First-principles data

Formula & Theory & Remark & Substitutional Se energy relative to the most stable Se site there [eV] & ΔE$_{int}$ for Se (interstitial or interstitialcy, relative to the most stable Se state there) [eV] \\
\hline
Se diffusion along the Σ5 (210)[001] symmetric tilt grain boundary in fcc Ag & RPBE & the same calculation in r2SCAN missed its lab check & 0.00 & 0.27 \\